First-principles data

We ran r2SCAN on the (001) LaIrGe2 surface [Cmcm, #63] (LaIrGe2-terminated, with LaIrGe2 beneath) and found that its mean in-plane tensile surface stress is 1.7 N/m.